DFT results

With r2SCAN+rVV10, we obtain for the (110) Cu2HgSnTe2Se2 surface in C2 (top layer a half layer of Se, then Hg and, on the other side, top layer a half layer of Se, then Cu, Se and Sn) an avg. surface energy γs of 0.57 J/m² and a directionally averaged mean tensile surface stress f of 0.2 N/m.

Calculations on the (11-2) BaGe(AsO4)2 surface in C2/m (top layer O, then O, O, O and BaGeAs2, from the bulk band edges) with DFT-r2SCAN yield a conduction band minimum below the vacuum level of 4.28 eV.

With DFT-HSE06, we obtain for the (110) tetragonal Al2S3 surface (top layer a half layer of Al, then Al3S6, from the bulk band edges) a valence band maximum below the vacuum level of 6.62 eV.

Calculations on the (11-1) Pb3(PO4)2 surface in C2/c (top layer O, then PbO3, from the bulk band edges) with DFT-r2SCAN yield a valence band maximum below the vacuum level of 6.97 eV.

With DFT-HSE06, we obtain for Mg vacancy in Ag2MgGeS4 in I-4 (remark: further charges may be stable) a transition level (0/+2) above Ev of 0.39 eV, a transition level (0/+2) below Ec of 2.04 eV, a transition level (-2/0) above Ev of 1.03 eV and a transition level (-2/0) below Ec of 1.40 eV.

Calculations on a vacancy on the carbon sublattice in Cs2PtC2 in P-3m1 with r2SCAN with HSE06 band edges yield a double donor level (+1/+2) above Ev of 0.18 eV, a double donor level (+1/+2) below Ec of 1.75 eV, a donor level (0/+1) above Ev of 0.81 eV, a donor level (0/+1) below Ec of 1.12 eV, an acceptor level (-1/0) above Ev of 1.85 eV and an acceptor level (-1/0) below Ec of 0.08 eV.

Calculations on CsTaH2Cl8 in P-1 with r2SCAN+rVV10 yield an E_f of -1.48 eV/atom.

With r2SCAN+rVV10 with HSE06 band edges, we obtain for a carbon atom occupying an arsenic lattice site in chalcopyrite GaSb0.5As0.5 (in the growth that favours it most) a formation energy E_f of the defect with charge 0 for a Fermi level at the top of the valence band of 1.99 eV and a formation energy E_f of the defect with charge -1 for a Fermi level at the top of the valence band of 2.00 eV.

With DFT-HSE06, we obtain for the phosphorus-titanium pair (P_Si–Ti_Hf) in zircon-type HfSiO4 an E_bind (> 0 is attractive) for (P_Si-Ti_Hf)^{+1} formed from P_Si^{+1} + Ti_Hf^{0} of 0.12 eV, an E_bind (> 0 is attractive) for (P_Si-Ti_Hf)^{0} formed from P_Si^{+1} + Ti_Hf^{-1} of 0.55 eV, an E_bind (> 0 is attractive) for (P_Si-Ti_Hf)^{-1} formed from P_Si^{+1} + Ti_Hf^{-2} of 1.02 eV, an E_bind (> 0 is attractive) for (P_Si-Ti_Hf)^{-2} formed from P_Si^{-1} + Ti_Hf^{-1} of 0.14 eV and an E_bind (> 0 is attractive) for (P_Si-Ti_Hf)^{-3} formed from P_Si^{-1} + Ti_Hf^{-2} of 0.10 eV.

Calculations on Mg on Al's site in Sr6ScAl(BO3)6 in R-3 (in the growth that favours it most) with r2SCAN with HSE06 band edges (remark: further charges may be stable) yield a formation energy E_f of the defect with charge 0 for a Fermi level at the top of the valence band of 1.10 eV and a formation energy E_f of the defect with charge -1 for a Fermi level at the top of the valence band of 2.50 eV.

Calculations on the (111) Cu3Au-type NiPt3 surface (top layer NiPt3, then NiPt3) with DFT-r2SCAN yield a specific surface energy of 1.70 J/m².

Calculations on the (001) surface of Fe5Pt in Cmmm (ending in Fe2Pt over 3 Fe and, on the other side, ending in 3 Fe over Fe2Pt) with DFT-r2SCAN yield an avg. surface energy γs of 2.38 J/m² and a directionally averaged mean tensile surface stress f of 2.3 N/m.

Calculations on a lithium atom occupying a calcium lattice site in aragonite CaCO3 (in the growth that favours it most) with r2SCAN with HSE06 band edges (remark: further charges may be stable) yield a formation energy E_f of the defect with charge 0 for a Fermi level at the top of the valence band of 1.48 eV and a formation energy E_f of the defect with charge -1 for a Fermi level at the top of the valence band of 3.20 eV.

With r2SCAN+rVV10 with HSE06 band edges, we obtain for a native selenium interstitial in ordered CdTe0.75Se0.25 in P-43m (in the growth that favours it most) a formation energy (EF = Eg/2) of 1.56 eV.

With r2SCAN+U, we obtain for the (20-1) surface of Co3AsO8 in C2/m (ending in half a plane of Co over 4 O) an energy of the lowest unoccupied surface state below the CBM of 0.97 eV and a direction-averaged surface stress (tensile positive) of 0.0 N/m.

Calculations on the (110) LaNiSb surface in F-43m (top layer LaNiSb, then LaNiSb, from the bulk band edges) with DFT-HSE06 yield a conduction band minimum below the vacuum level of 2.77 eV.

With DFT-r2SCAN, we obtain for Ca and In on each other's sites in Ca4In2N in I41/amd (charge: 0) an antisite pair formation energy (nearby sites) of 2.95 eV.

With r2SCAN with HSE06 band edges, we obtain for S on F's site in SrLa2S2F4 in I4/mmm (in the growth that favours it most) a formation energy (EF = Eg/2) of 1.70 eV.

With DFT-HSE06, we obtain for the oxygen-tellurium pair (O_As–Te_As) in AlAs (remark: shallow levels aren't counted) a highest stable q of 2 e.

With DFT-HSE06, we obtain for the (010) surface of Ba5Mo2O10 in Cc (ending in half a plane of Ba4O2 over O, from the bulk band edges) a conduction band minimum below the vacuum level of 1.03 eV.

With r2SCAN+rVV10, we obtain for the (010) Ba6Bi3O surface in Cmc21 (top layer 2 Ba, then Ba and 2 Bi) a WF of 2.08 eV.

With DFT-r2SCAN, we obtain for the (011) Sc2SbSe surface in Pmmn (top layer Se, then Sc) a displacement of surface selenium atoms away from the middle of the slab of -0.05 angstrom.

Calculations on S on O's site next to a vacancy of O in monoclinic HfO2 in P21/c with DFT-HSE06 (remark: S_O–v_O(+8) is lower with its parts further apart; S_O–v_O(+8) has rearranged away from the named sites; S_O–v_O(+8) may not be converged; the host may rearrange around S_O–v_O(+8); a level of S_O–v_O may be missing; shallow levels aren't counted) yield a highest stable q of 8 e.

With DFT-HSE06, we obtain for the (1-10) C2H5KN3O3PS2 surface in P-1 (top layer S, then a half layer of H and HN, from the bulk band edges) a valence band maximum below the vacuum level of 6.62 eV.